orthorhombic Ta$_3$W$_2$Co (space group Cmmm, #65) was studied in DFT (PBEsol), where its net magnetic moment μ equals 0.13 Bohr magnetons per atom.
Within optB88-vdW, orthorhombic Mn$_4$Pt$_2$CuAg (space group C222, #21) is found to have a net magnetic moment μ of 0.02 Bohr magnetons per atom.